a-Hf$_{2}$Si$_{2}$O$_{5}$N$_{2}$, reaction Si-O + HF → Si-F + H-O of one molecule with one Si-O bond, at one 1.64 Å bond picked for a low transition state and for a low product, with the attacked Si bonded to 3 O and 1 N, and the leaving O to 1 Si and 2 Hf at angles of 90° and 138° to the bond
functional: r2SCAN+rVV10
remark: barely checked against measurements; a learned potential made the glass; other bonds change too; probably about 0.2 eV too low, to judge by coupled cluster on molecules; the search is unsure in glasses with a metal; the attacked bond doesn't fully break
transition-state energy relative to the gas-phase molecule and pristine glass: -0.50 eV
E$_{TS}$ − E(lowest state of the molecule beside the bond): 0.12 eV